1. germanium disulfide (GeS2) (P4_2/nmc), at p = 3 GPa: r2SCAN+D3(BJ) calculated bandgap 1.7 eV [observed: GeS2 (amorphous, glass) at ambient pressure: optical gap 3.2 eV (approximate)]
2. magnesium germanium nitride (MgGeN2) (Cm): SevenNet-l3i5+D3(BJ) (machine-learned potential) shear modulus (VRH average) 76.66 GPa, Young's modulus E in the Hill approximation 196.9 GPa, Poisson's ratio νH in the Hill approximation 0.284, polycrystalline longitudinal sound velocity 7.621 km s⁻¹, polycrystalline shear wave velocity 4.183 km s⁻¹, θD^el 609.1 K
3. AgSc2AsSe2 (I-4m2): PET-OMat-S (machine-learned potential) (remark: without LO-TO splitting) maximum zone-center phonon frequency (no LO-TO splitting) 265 1/cm
4. intermetallic SrMnGa3 (Pm-3m): HSE06 E_f -0.2 eV atom⁻¹
5. TiZrCN (R3m), -0.8% axial strain in the [1-100] direction: PBEsol atomic volume 11 A^3/atom
6. lutetium osmium germanide LuOs2Ge2 (I4/mmm): HSE06 atomic volume 17 A^3/atom
7. sodium calcium lutetium hydride NaCaLuH6 (P-6), +0.8% biaxial strain parallel to (11-20): PBEsol E_strain 0.343 meV per atom, ⟨σ∥⟩ (tension positive) 0.985 GPa
8. hafnium titanium phosphide HfTiP (P-62m): PBEsol electronic density of states near the Fermi level (within about 0.2 eV) 0.866 states/eV per atom, shear modulus (VRH average) 104.2 GPa, Young's modulus E in the Hill approximation 261.1 GPa, stiffness matrix element C11 300.7 GPa, stiffness matrix element C12 109.3 GPa, stiffness matrix element C13 119.9 GPa
9. platinum palladium sulfide Pt5PdS12 (C2/m): rev-vdW-DF2 calculated Eg^dir 0.674 eV
10. LaBiGeN2O2 (P3m1): PBEsol directionally averaged hole effective mass (harmonic mean) 0.989 m0
11. rubidium fluoride (RbF) (R3m): HSE06 electron effective mass m* 0.49 m0
12. Ru2Ag2Co (R3m), spins up-up-down: PBEsol total magnetic moment per atom 0.1 μB per atom
13. La8Sb3As2S3 (C2/m), uniaxial strain ∥ [001]: +1%, transverse dimensions constant: HSE06 calculated bandgap 0.0 eV
14. InAl3N2P2 (Cmm2): PET-OMAD-S (machine-learned potential) lowest q = 0 optical phonon frequency ν_opt (minus sign if imaginary) 112.0 1/cm
15. titanium manganese telluride TiMnTe4 (P-3m1): rev-vdW-DF2 E_f -0.5 eV atom⁻¹
16. PbSi5Ge6 (P3m1), at p = 1 GPa: r2SCAN lattice constant a 3.958 Å, cell parameter along the c axis 19.89 Å, crystal density 4.822 g/cm^3, average nearest-neighbour interatomic distance 2.419 Å, shortest Ge–neighbor distance in the first coordination shell 2.381 Å, maximum distance from Ge to its first-shell neighbors 2.610 Å